Pnma Sr2Si (100)/Fm-3m HfO2 (111) heterojunction | r2SCAN+rVV10 with HSE06 band edges | VBO (Sr2Si relative to HfO2): 4.75 eV | CBO (Sr2Si relative to HfO2): 0.11 eV
Pm-3m AuZn (110) deposited on I-42m Ag2ZnSnS4 (103) | r2SCAN+rVV10 with HSE06 band edges (remark: this method failed a lab check: a barrier's change between two metals on one substrate) | electron Schottky barrier: 0.23 eV | hole Schottky barrier: 1.10 eV